When solid Nb(NMe2)4Cl (molecular crystal, space group P21/c, 4 formula units per primitive cell, hypothetical packing copied from the Ta analogue) is calculated with rev-vdW-DF2, the mean r(Nb–Cl) is 2.532 Å, the mean r(Nb–N) is 1.999 Å, the closest intermolecular Cl···H contact is 2.65 Å, the shortest intermolecular H···H distance is 2.16 Å and the closest intermolecular C···H contact is 2.89 Å.